Computed values

| Formula | Case | Theory | Remark | Electronic spin-state splitting E_quartet − E_doublet [eV] |
|---|---|---|---|---|
| gaseous Co(acac)(C2H4)⁻ | doublet, anion of: (acetylacetonato)(ethylene)cobalt | B2GP-PLYP-D3(BJ)//ωB97X-D3(BJ) | spin-contaminated | 0.83 |
| gaseous Ni(OH)(dmamp)⁺ | doublet, cation of: (1-dimethylamino-2-methyl-2-propoxo)(hydroxo)nickel | r2SCAN-D4//ωB97X-D3(BJ) | - | 0.77 |
| gaseous Cr(CO)4(SMe2)⁺ | doublet, cation of: tetracarbonyl(dimethyl sulfide)chromium | B2GP-PLYP-D3(BJ)//ωB97X-D3(BJ) | a ground state's spin is unsure | 0.48 |